DFT results

Task: estimate the r2SCAN+rVV10 result for Ca3YSe4 (Cmmm).
Answer: unscreened intraband plasma energy 3.39 eV, minimum unscreened plasma energy over polarizations 3.21 eV, first (lowest) plasmon energy 1.51 eV, interband absorption edge 3.67 eV, above-plasmon transparency window width 2.16 eV and total solar absorptance of an opaque surface 69 %